DFT results

We ran ωB97M-V//ωB97X-D3(BJ) on the gas-phase dissociation La(NH2)(OiPr)2⁺ → La(NH2)(OiPr)⁺ + OiPr (remark: not checked against measurements) and found that its ΔE_diss(0 K) is 2.06 eV. When the gas-phase dissociation YCl3(py)⁻ → YCl2(py)⁻ + Cl (py: pyridine) is calculated with ωB97M-V//ωB97X-D3(BJ) (remark: not checked against measurements), the ΔE_diss(0 K) is 4.68 eV. When the gas-phase dissociation W(CO)4(thf)⁺ → W(CO)4⁺ + THF (thf: tetrahydrofuran) is calculated with ωB97M-V//ωB97X-D3(BJ) (remark: not checked against measurements; far from the other functionals), the ΔE_diss(0 K) is 2.60 eV. We ran ωB97M-V//ωB97X-D3(BJ) on the gas-phase dissociation Ga(SMe)3⁺ → Ga(SMe)2 + SMe⁺ (rearranged) (remark: not checked against measurements) and found that its ΔE_diss(0 K) is 2.56 eV. When the gas-phase dissociation PMe2(tBu)⁺ → PMe(tBu)⁺ + CH3 is calculated with ωB97M-V//ωB97X-D3(BJ) (remark: not checked against measurements), the ΔE_diss(0 K) is 2.80 eV. When the gas-phase dissociation Co(CO)2(NO)(NMe3)⁺ → Co(CO)2(NO)⁺ + NMe3 is calculated with ωB97M-V//ωB97X-D3(BJ) (remark: not checked against measurements; spin-contaminated), the ΔE_diss(0 K) is 1.83 eV. We ran ωB97M-V//ωB97X-D3(BJ) on the gas-phase dissociation AsCl2(OiPr)⁺ → AsCl2⁺ + OiPr (remark: not checked against measurements; the ion is at best metastable) and found that its ΔE_diss(0 K) is 2.08 eV. When the gas-phase dissociation TiCp(NMe2)⁺ (rearranged) → TiCp + NMe2⁺ (rearranged) is calculated with ωB97M-V//ωB97X-D3(BJ) (remark: not checked against measurements; a ground state's spin is unsure), the ΔE_diss(0 K) is 3.81 eV. We ran ωB97M-V//ωB97X-D3(BJ) on the gas-phase process InF₃(CO)⁻ → InF₃⁻ + CO (parent anion made up of loosely bound fragments) (remark: not checked against measurements) and found that its ΔE_diss(0 K) is 0.13 eV. When the gas-phase dissociation Cu(acac)(NCMe)⁻ (rearranged) → Cu(NCMe)⁻ (as loosely held pieces) + acac (NCMe: acetonitrile, acac: acetylacetonato) is calculated with ωB97M-V//ωB97X-D3(BJ) (remark: not checked against measurements; the ion may have a lower form), the ΔE_diss(0 K) is 3.03 eV. When the gas-phase dissociation Ru(NH2)(hfac)(CO)2⁺ → Ru(hfac)(CO)2 + NH2⁺ (hfac: hexafluoroacetylacetonato) is calculated with ωB97M-V//ωB97X-D3(BJ) (remark: not checked against measurements), the ΔE_diss(0 K) is 5.30 eV. When the gas-phase dissociation Pt(CO)3(PMe3)⁻ (in loosely held pieces) → Pt(CO)3⁻ + PMe3 is calculated with ωB97M-V//ωB97X-D3(BJ) (remark: not checked against measurements), the ΔE_diss(0 K) is 0.35 eV. When the gas-phase dissociation AsMe2(OiPr)⁺ → AsMe2⁺ + OiPr is calculated with ωB97M-V//ωB97X-D3(BJ) (remark: not checked against measurements), the ΔE_diss(0 K) is 2.88 eV. When the gas-phase dissociation NbF5(SMe2)⁺ (in loosely held pieces) → NbF5⁺ + Me2S is calculated with ωB97M-V//ωB97X-D3(BJ) (remark: not checked against measurements), the ΔE_diss(0 K) is 5.00 eV. When the gas-phase dissociation WOCl4(py)⁺ → WOCl3(py)⁺ + Cl (py: pyridine) is calculated with ωB97M-V//ωB97X-D3(BJ) (remark: not checked against measurements), the ΔE_diss(0 K) is 0.46 eV. When the gas-phase dissociation NbCl4(NEtMe)⁺ → NbCl3(NEtMe)⁺ + Cl is calculated with ωB97M-V//ωB97X-D3(BJ) (remark: not checked against measurements; the ion is at best metastable), the ΔE_diss(0 K) is 1.56 eV.